First-principles data

Crystal & Case & Theory & Remark & Segregation energy with respect to the interstitial solute in bulk Cu (negative if bound) [eV] \\
\hline
C at the Σ3 (111)[1-10] symmetric tilt grain boundary in fcc Cu & most stable interstitial site, one solute atom per 0.66 nm² & r2SCAN meta-GGA & this method missed its lab check & -0.04 \\